Calculated properties

Formula, Symmetry, Case, Method, Calculated largest spacing between adjacent energy levels near the Fermi level [eV], Calculated energy gap between occupied and unoccupied states [eV]
rhombohedral lanthanum bismuth oxide LaBiO3, R-3, "neutral Bi antisite on the La site (Bi_La), 30-atom cell", GW (G₀W₀@r2SCAN), 3.401, 3.401
triclinic Sb12P2Se14Te7, P1, close pair, HSE06+D3(BJ), 0.445, 0.445
dreyerite (VBiO4), -, -, MGGAC, 2.859, 2.859
Pb7S2Se5, C2/m, "Bi substituting for S, 1 in 6", hybrid DFT (HSE06), 0.549, 0.000